First-principles data

compound & symmetry & case & functional & calculated band-gap energy [eV] & experiment \\
\hline
rhombohedral Sb$_{2}$Se$_{2}$Te & R3m & +1% axial strain along [0001] at fixed cross-section & HSE06+D3(BJ) & 0.5 & - \\
γ-Ge3N4 & Fd-3m & +3% uniaxial strain along [111] & DFT-PBEsol & 1.6 & - \\
tetragonal ZrScFePd & I4/mmm & - & HSEsol & 0.0 & - \\
rhombohedral BaPbF$_{6}$ (barium hexafluoroplumbate(IV)) & R-3 & +2.25% [1-100]/[0001] shear strain & HSE12s & 5.8 & - \\
MgCd2AsClI2 & Pm & on the lattice of MgZn2AsClI2 & DD-r²SCANH+SOC & 2.3 & - \\
orthorhombic Cd$_{4}$SnS$_{5}$ & Imm2 & - & hybrid DFT (HSE06) & 2.0 & - \\
rhombohedral CaMgPH & R-3m & +2% biaxial strain in (11-20), no Poisson relaxation & TASK & 2.5 & - \\
zircon-type hafnium(IV) silicate & - & (100) biaxial strain, ε = +1% & RS-DDH & 8.0 & unstrained HfSiO4 (amorphous): band gap 6.0 eV \\
cubic LiScC & F-43m & -2% [111] uniaxial strain & hybrid DFT (HSE06) & 1.7 & - \\
InYAuAg & F-43m & - & DFT (r2SCAN) & 0.0 & - \\
tetragonal Au$_{2}$CdSiTe$_{4}$ & I-42m & - & hybrid DFT (HSE06) & 0.3 & - \\
trigonal HfTi$_{4}$VN$_{6}$ & P3m1 & - & hybrid DFT (HSE06) & 0.0 & - \\